formula; symmetry; case; theory; result
SiGe; No. 156; -1% biaxial strain in the (10-10) plane; PET-MAD-S 1.6 (machine-learned potential); "E_strained − E_unstrained 1.928 meV/atom; average in-plane normal stress (+ tensile, − compressive) -1.541 GPa"
Pu2C3-type yttrium sesquicarbide; -; +1.5% biaxial strain in the (001) plane; SevenNet-0 (machine-learned potential); "E_strained − E_unstrained 4.395 meV/atom; average in-plane normal stress (+ tensile, − compressive) 3.297 GPa"
1T-tin diselenide; No. 164; -1% uniaxial strain along [1-100]; PBE+D3(BJ); "E_strained − E_unstrained 0.723 meV/atom; stress along the uniaxial loading direction (positive for tension) -0.903 GPa"
CeZr; No. 166; +0.5% biaxial strain in the (0001) plane; SevenNet-0 (machine-learned potential); "E_strained − E_unstrained 0.047 meV/atom; average in-plane normal stress (+ tensile, − compressive) 0.057 GPa"
Co₄B₃; No. 15; +3% uniaxial strain along [010]; PET-OMat-S (machine-learned potential); "E_strained − E_unstrained 6.296 meV/atom; stress along the uniaxial loading direction (positive for tension) 7.906 GPa"
kesterite-type copper zinc germanium selenide; -; -3% uniaxial strain along [110], other dimensions held; PBEsol; "E_strained − E_unstrained 7.473 meV/atom; stress along the uniaxial loading direction (positive for tension) -3.696 GPa"
CsRbPtI6; F-43m; -0.8% biaxial strain in the (111) plane; PBEsol; "E_strained − E_unstrained 0.439 meV/atom; average in-plane normal stress (+ tensile, − compressive) -0.217 GPa"
beta′-AgZn; Pm-3m; +2% biaxial strain in the (001) plane; PET-OMAD-S (machine-learned potential); "E_strained − E_unstrained 1.294 meV/atom; average in-plane normal stress (+ tensile, − compressive) 0.768 GPa"